Task: estimate the PBEsol result for Al1 Ni1 Zn2 in P63/mmc, No. 194.
Answer: enthalpy of formation -0.27 eV/atom

Task: estimate the LAK result for Co1 Ga1 V2 in Immm, No. 71 (remark: doubtful: it includes the strain energy of another functional's geometry).
Answer: enthalpy of formation -0.10 eV/atom

Q: What does r2SCAN give for Cu8 Fe2 Pt1 in C2/m, No. 12?
A: The enthalpy of formation is 0.02 eV/atom.

Q: What does r2SCAN give for Ga4 Nb1 O8 in C2/m, No. 12?
A: The enthalpy of formation is -2.26 eV/atom.

Q: What does LDA give for As1 Mg2 P3 Sn2 in C2, No. 5?
A: The enthalpy of formation is -0.27 eV/atom.

Task: estimate the MACE-MPA-0 (machine-learned potential) result for rocksalt TiO.
Answer: enthalpy of formation -2.51 eV/atom
Experiment gives it a formation enthalpy of -519 kJ/mol, or -2.69 eV/atom (cubic, 298 K).

Q: What does HSE06 give for Cd1 F4 H2 in Fddd, No. 70?
A: The enthalpy of formation is -1.95 eV/atom.

Task: estimate the SevenNet-0 (machine-learned potential) result for MgLa3O in Pmmm.
Answer: enthalpy of formation -1.12 eV/atom